Simulation summary

When a polar o-phase (Pca21) ZrO2 (001) film with 6 layers of metal ions and vacuum on both sides (polar direction [001], H2O taken up on top and bottom (4 each per 27 Å² cell), faces identified by the polarization of the freshly cut slab) is calculated with r2SCAN+rVV10 (remark: not checked against measurements; the film left that phase as it relaxed, and what it became depends on the search; some molecules are loosely bound and turn easily; sensitive to the arrangement of H; the k-mesh can miss a band edge), the IE (positive polar face) is 5.40 eV, the ionization energy of the negative polar surface is 6.91 eV, the electron affinity χ of the positively poled surface is 1.08 eV, the electron affinity E_vac − E_C on the side with negative bound polarization charge is 2.59 eV and the theoretical bandgap (counting any surface states) is 4.32 eV.
We ran HSE06 on r2SCAN+rVV10 geometries on a free-standing (110) film of 4 cation layers cut from rutile (P42/mnm) TiO2 (2×1 cell, with 1 H2O taken up on each face per 38 Å² cell) (remark: this method missed its lab check; sensitive to the arrangement of H; the k-mesh can miss a band edge) and found that its ionisation energy I from bulk E_v (mean of top and bottom faces) is 7.08 eV.
We ran r2SCAN+rVV10 on an unsupported (011) nanosheet comprising 8 cationic layers of m-HfO2 (P21/c) (37 Å² surface cell, 1 HCl added to each of the top and bottom faces) (remark: not checked against measurements; sensitive to the arrangement of H; the k-mesh can miss a band edge) and found that its ionization energy averaged over both surfaces is 7.99 eV, its electron affinity averaged over both surfaces is 3.30 eV and its theoretical bandgap (counting any surface states) is 4.68 eV.
When an unsupported (011) nanosheet comprising 8 cationic layers of m-Hf0.5Zr0.5O2 (P21/c) (ordering: alternating Hf/Zr planes, cell: 2×1, adsorbates: none) is calculated with one-shot HSE06 on r2SCAN+rVV10 orbitals and geometries (remark: not checked against measurements; the k-mesh can miss a band edge), the ionization energy averaged over both surfaces is 7.05 eV, the electron affinity averaged over both surfaces is 1.65 eV and the theoretical bandgap (counting any surface states) is 5.40 eV.
We ran r2SCAN+rVV10 on an unsupported (001) thin film of β-phase (C2/m) Ga2O3 with a thickness of 6 cation layers (indices based on a 12.2 × 3.0 × 5.8 Å unit cell, 2×1 supercell, coverage of 5 H2O per 37 Å² on each side) (remark: the same calculation in HSE06 missed its lab check; some molecules are loosely bound and turn easily; sensitive to the arrangement of H; the k-mesh can miss a band edge) and found that its ionisation energy I from bulk E_v (mean of top and bottom faces) is 8.24 eV.
We ran r2SCAN+rVV10 on free-standing α-Al2O3 in the corundum structure (R-3c, (11-20) slab, thickness = 5 cation layers) (Miller indices referred to a 4.8 × 4.8 × 13.0 Å cell, clean surface) (remark: not checked against measurements; the k-mesh can miss a band edge) and found that its ionization energy averaged over both surfaces is 7.27 eV, its electron affinity averaged over both surfaces is 3.26 eV and its theoretical bandgap (counting any surface states) is 4.01 eV.
We ran one-shot HSE06 on r2SCAN+rVV10 orbitals and geometries on a free-standing rutile (P42/mnm) GeO2(101) slab with 6 cation layers (2×1 slab model with a 46 Å² cross section, 1 NH3 added to each of its two faces) (remark: this method missed its lab check; sensitive to the arrangement of H; the k-mesh can miss a band edge) and found that its ionisation energy I from bulk E_v (mean of top and bottom faces) is 6.97 eV.
We ran r2SCAN+rVV10 on a substrate-free film of 7 cation layers cut parallel to (10-10) from a wurtzite-type GaN crystal (P63mc) (bare surfaces) (remark: the same calculation in HSE06 missed its lab check; the k-mesh can miss a band edge) and found that its ionisation energy I from bulk E_v (mean of top and bottom faces) is 6.05 eV.
We ran one-shot HSE06 on r2SCAN+rVV10 orbitals and geometries on a free-standing (10-10) film of 6 cation layers cut from wurtzite (P63mc) AlN (2×1 cell, with 2 HCl taken up on each face per 31 Å² cell) (remark: not checked against measurements; sensitive to the arrangement of H; the k-mesh can miss a band edge) and found that its ionization energy averaged over both surfaces is 7.69 eV, its electron affinity averaged over both surfaces is 3.15 eV and its theoretical bandgap (counting any surface states) is 4.54 eV.
When a free-standing (0001) film of 5 cation layers cut from layered hexagonal (P63/mmc) ZnO (indexed on a 3.4 × 3.4 × 4.4 Å cell, bare) is calculated with one-shot HSE06 on r2SCAN+rVV10 orbitals and geometries (remark: not checked against measurements; the k-mesh can miss a band edge), the ionization energy averaged over both surfaces is 6.83 eV, the electron affinity averaged over both surfaces is 3.81 eV and the theoretical bandgap (counting any surface states) is 3.02 eV.